Bi2In2Sb2Te9, nanosheet | HSE06 | computed widest band gap in the vicinity of the Fermi level: 0.701 eV | computed E_LUMO − E_HOMO: 0.701 eV